Simulation summary

HoPt7Si2 (I4/mmm) was studied in r²SCAN, where its E_f equals -0.95 eV atom⁻¹. Within PBE0, orthorhombic PbMgF₄ (No. 36) is found to have an E_f of -3.04 eV atom⁻¹. CsNO3 (Pmmn) was studied in r²SCAN+rVV10, where its E_f equals -1.14 eV atom⁻¹. When CsNO3 (P31) is measured, the formation enthalpy is -506 kJ/mol (298 K). hexagonal Ba₃SrNb₂O₉ (No. 176) was studied in HSE, where its E_f equals -3.01 eV atom⁻¹. monoclinic YTa₃O₉ (No. 11) was studied in HSE, where its E_f equals -3.15 eV atom⁻¹. Within r²SCAN+rVV10, monoclinic barium cerium(IV) phosphate (No. 12) is found to have an E_f of -3.06 eV atom⁻¹. orthorhombic HfCoGe (No. 62) was studied in r²SCAN, where its E_f equals -0.64 eV atom⁻¹. monoclinic PbCuAsO₄ (No. 13) was studied in r²SCAN+U+rVV10, where its E_f equals -1.30 eV atom⁻¹.